Calculated properties

At the LDA level, InScAl₂Se₆ (space group Cm, No. 8) (remark: doubtful: it includes the strain energy of another functional's geometry) shows an enthalpy of formation of -0.91 eV/atom.
According to PBEsol, In2GaAlSb4 (space group Cm) (remark: doubtful: it includes the strain energy of another functional's geometry) has an enthalpy of formation of -0.10 eV/atom.
At the MACE-MPA-0+D3(BJ) (machine-learned potential) level, ScB₂AlN₄ (space group P4̄2m, No. 111) shows an enthalpy of formation of -0.96 eV/atom.
According to PBE, In₄AlSb₂As₃ (space group R3m, No. 160) has an enthalpy of formation of -0.20 eV/atom.
According to rSCAN, Pb2HfTiO6 (space group Amm2) (remark: doubtful: it includes the strain energy of another functional's geometry) has an enthalpy of formation of -2.74 eV/atom.
According to PET-MAD-S 1.6+D3(BJ) (machine-learned potential), BAl₂NP₂ (space group P3m1, No. 156) has an enthalpy of formation of -0.60 eV/atom.
According to PBEsol, SbGa3O6 (space group R3) has an enthalpy of formation of -1.68 eV/atom.
According to r2SCAN+rVV10, Ta2S5 (space group Cmmm) (remark: doubtful: it includes the strain energy of another functional's geometry) has an enthalpy of formation of -0.80 eV/atom.
According to PBE+D3(BJ), HfZr₂TaS₈ (space group P2/m, No. 10) has an enthalpy of formation of -1.51 eV/atom.
At the PBEsol level, SnCd₂Te₃ (space group I4/mmm, No. 139) shows an enthalpy of formation of -0.27 eV/atom.
At the rev-vdW-DF2 level, ordered Mo₀.₅W₀.₅S₂ (space group P6̄m2, No. 187) shows an enthalpy of formation of -1.00 eV/atom.
According to PBEsol, BiAlPAs (space group P3m1, No. 156) has an enthalpy of formation of -0.06 eV/atom.
According to PBE, spinel MgGa₂O₄ (space group Fd3̄m, No. 227) has an enthalpy of formation of -2.13 eV/atom.
According to PBE, In6GaAs7 (space group R3m) has an enthalpy of formation of -0.24 eV/atom.
At the PBE+U level, Rb₂PdNi₃O₆ (space group C2/m, No. 12) shows an enthalpy of formation of -1.16 eV/atom.
According to r2SCAN+rVV10, ordered Ta₀.₅Nb₀.₅P (space group Imm2, No. 44) (ordered, space group Imm2, 33% unlike pairs) (remark: doubtful: it includes the strain energy of another functional's geometry) has an enthalpy of formation of -1.06 eV/atom.
According to SevenNet-l3i5 (machine-learned potential), Sr₄AsNbO₈ (space group C2/m, No. 12) has an enthalpy of formation of -2.47 eV/atom.
At the PBEsol level, Ca₃Cu₂FeO₆ (space group P4/mmm, No. 123) shows an enthalpy of formation of -1.94 eV/atom.
According to PET-MAD-S 1.6 (machine-learned potential), Na2SnPbI6 (space group P4/mmm) has an enthalpy of formation of -0.89 eV/atom.
According to PBE, RbLaRu₂O₆ (space group P4/mmm, No. 123) has an enthalpy of formation of -1.66 eV/atom.
At the LDA level, CuFeP (space group P6̄2m, No. 189) (remark: doubtful: it includes the strain energy of another functional's geometry) shows an enthalpy of formation of -0.08 eV/atom.
At the PBE level, Mo₄AlSe₈ (space group R3m, No. 160) shows an enthalpy of formation of -0.63 eV/atom.
According to LDA, ordered MoS₀.₇₅Se₁.₂₅ (space group P3m1, No. 156) (ordered, space group P3m1, 15% unlike pairs) (remark: doubtful: it includes the strain energy of another functional's geometry) has an enthalpy of formation of -0.85 eV/atom.
According to PBEsol, SnGeSi₄O₁₂ (space group C2, No. 5) has an enthalpy of formation of -2.42 eV/atom.